{"compound": "H-terminated GaN(0001)-(2×2) with N adatoms", "system": "neutral P atom on N's site, lateral cell area of 1.05 nm²", "method": "HSE06-D3(BJ)//r2SCAN+rVV10", "remark": "r2SCAN+rVV10 missed its lab check", "segregation energy from the sixth atomic layer to an adatom's place (negative if favourable) [eV]": -2.20, "segregation energy from the sixth atomic layer to the second atomic layer (negative if favourable) [eV]": -3.19, "segregation energy from the sixth atomic layer to the fourth atomic layer (negative if favourable) [eV]": -0.25}